CH3CH2I* → CH3CHI* + H* on ethylbenzene-precovered Ru(0001) (1.3 molecules/nm²), 1.59 nm² cell, PhEt: ethylbenzene; r2SCAN+rVV10//rev-vdW-DF2 (remark: the same calculation in rev-vdW-DF2 missed its lab check on clean surfaces' barriers; an adsorbed state may be short-lived; further bonds break past the saddle; the top lies below the separated reactants or products); transition-state energy relative to the separately adsorbed products: -0.46 eV
surface reaction Si2H6* → SiH3SiH2* + H* on the (110) face of CsCl-type RuSi with mixed Ru–Si termination and 3.1 preadsorbed PF3 per nm², 0.97 nm² cell; r2SCAN+rVV10//rev-vdW-DF2 (remark: the same calculation in rev-vdW-DF2 missed its lab check on clean surfaces' barriers; an adsorbate has partly split); transition-state energy relative to the separately adsorbed products: 0.99 eV
CH3CH2I* → CH3CHI* + H* on Rh(111) precovered with 9.9 CO/nm², 1.01 nm² cell; r2SCAN+rVV10//rev-vdW-DF2 (remark: the same calculation in rev-vdW-DF2 missed its lab check on clean surfaces' barriers; the layer rearranges into a higher form than its reference, and a lower one may exist; an adsorbed state may be short-lived; the slab's lower magnetic state isn't used); transition-state energy relative to the separately adsorbed products: 0.55 eV
reaction Si2H6* + F* → SiH3SiH2* + HF* on Si-terminated PtSi(011) (axes b < a < c) precovered with 5.1 F per nm², 1.58 nm² cell; r2SCAN+rVV10//rev-vdW-DF2 (remark: the same calculation in rev-vdW-DF2 missed its lab check on clean surfaces' barriers; the surface itself rearranges; only an estimate, as no saddle converged); transition-state energy relative to the separately adsorbed products: 1.22 eV
surface step Si3H8* → SiH3SiH2* + SiH3* on Si-terminated tetragonal WSi2(112) with a preadsorbed Si coverage of 14.5 nm⁻², 1.24 nm² cell; optB88-vdW//rev-vdW-DF2 (remark: the same calculation in rev-vdW-DF2 missed its lab check on clean surfaces' barriers; an adsorbed state may be short-lived; the surface itself rearranges; the layer rearranges into a lower form than its reference; the search may have missed a lower arrangement of the layer); transition-state energy relative to the separately adsorbed products: 2.79 eV
elementary step Mo(PF3)6* → Mo(PF3)5* + PF3* on Mo(110) at an I precoverage of 3.4 nm⁻², 1.75 nm² cell; r2SCAN+rVV10//rev-vdW-DF2 (remark: the same calculation in rev-vdW-DF2 missed its lab check on clean surfaces' barriers; an adsorbed state may be short-lived; the barrier may be too high, as the path starts above the reactants' lowest state; only an estimate, as no saddle converged); transition-state energy relative to the separately adsorbed products: 4.58 eV
elementary step MoBr4(ads) + Si(ads) → MoBr3(ads) + SiBr(ads) on Si-terminated Mo3Si(110) at a precoverage of 17.7 Si nm⁻², 1.35 nm² cell; r2SCAN+rVV10//rev-vdW-DF2 (remark: the same calculation in rev-vdW-DF2 missed its lab check on clean surfaces' barriers; the surface itself rearranges; an adsorbed state may be short-lived; the barrier may be too high, as the path starts above the reactants' lowest state; the search may have missed a lower arrangement of the layer; a lower path, on which other bonds change too, may exist; the barrier may be too low, as DFT didn't follow the whole path; DFT didn't follow the whole path); transition-state energy relative to the separately adsorbed products: 2.69 eV
reaction CH3OH* → CH3* + OH* on Ir(111) precovered with 1.9 hfac per nm², 1.61 nm² cell, hfac: hexafluoroacetylacetonate; r2SCAN+rVV10//rev-vdW-DF2 (remark: the same calculation in rev-vdW-DF2 missed its lab check on clean surfaces' barriers; the layer rearranges into a higher form than its reference, and a lower one may exist); transition-state energy relative to the separately adsorbed products: 2.07 eV